formula, space group, system, theory, result
Ti2Ga3, P4/m, "(100) surface, ending in half a plane of Ga over Ga and Ti", r2SCAN meta-GGA, outer atoms move out from slab middle (Ga) -0.02 Å
CaCr2P2, "I4/mmm, no. 139", "(103) face, top layer Cr, then P", r2SCAN meta-GGA, outer atoms move out from slab middle (Cr) -0.03 Å
CdIn4As4Se, "R3m, no. 160", "(11-20) face, top layer CdIn4As4Se, then CdIn4As4Se", r2SCAN+rVV10, outer atoms move out from slab middle (In) -0.48 Å; outer atoms move out from slab middle (Cd) -0.48 Å; outer atoms move out from slab middle (Se) 0.15 Å; outer atoms move out from slab middle (As) 0.28 Å
Mg2VO3, "P-3m1, no. 164", "(10-10) face, top layer MgO, then VO", r2SCAN+U, outer atoms move out from slab middle (O) -0.24 Å; outer atoms move out from slab middle (Mg) -0.11 Å
Mn3Co, "Immm, no. 71", "(112) face, top layer Mn3Co, then Mn3Co", r2SCAN meta-GGA, outer atoms move out from slab middle (Mn) 0.02 Å; outer atoms move out from slab middle (Co) -0.13 Å
SrCu2O3, "Cmmm, no. 65", "(110) face, top layer half a layer of Sr, then O", r2SCAN meta-GGA, outer atoms move out from slab middle (Sr) -0.17 Å
SmSF, P4/nmm, "(001) surface, ending in S over Sm", r2SCAN meta-GGA, outer atoms move out from slab middle (S) 0.08 Å
Sc4Rh2Pd, "R-3m, no. 166", "(0001) face, top layer Sc, then Rh", r2SCAN meta-GGA, outer atoms move out from slab middle (Sc) -0.05 Å